slab model of the antipolar orthorhombic Pbca ZrO2 (010) surface (free-standing, 6 cation layers), indexed on a 10.1 × 5.3 × 5.1 Å cell, with 2 × (O replaced by NH) on each face per 51 Å² cell by PBEsol on r²SCAN+rVV10 geometries (remark: not checked against measurements) → surface energy (mean of both faces, relative to the crystal and free NH3 and H2O at 0 K) 2.2 J/m², energy relative to the bulk monoclinic (P21/c) phase and free NH3 and H2O at 0 K 625.0 meV per cation, energy of the crystal that it was cut from relative to the bulk monoclinic (P21/c) phase 41.0 meV per cation, energy change from the bare film (per O replaced by NH, taking up NH3 and giving off H2O, negative if favorable) 0.987 eV
cubic gallium nitride GaN (space group F-43m), 1/2[110](001) slip, between atomic planes 1.12 Å apart by r²SCAN → slip vector length 3.181 Å
single gas-phase pair of neutral Sb and Au atoms, lowest electronic state found, spin-unrestricted by scalar-relativistic r²SCAN → net number of unpaired spins (0.4 Å apart) 2, net number of unpaired spins (0.45 Å apart) 0.00, net number of unpaired spins (0.5 Å apart) 0.00, net number of unpaired spins (0.6 Å apart) 2, net number of unpaired spins (0.7 Å apart) 0.00, net number of unpaired spins (0.8 Å apart) 0.00
amorphous SiO2 with 4.1×10¹⁴ OH/cm², tetrakis(ethylmethylamido)hafnium adsorbed on a full inhibitor layer of acetic acid (bound by AcOH + OH* → C2H3O2* + H2O; 3.4 per nm²), 1.45 nm² cell, gas at 10 Pa by transition-state theory on r²SCAN+rVV10 (remark: not checked against measurements; one patch of a glass that a learned potential made; the slab has a lower form; with estimated vibrations) → log10 of the equilibrium fractional coverage by the intact molecule, ignoring reactions (250 °C) -12.1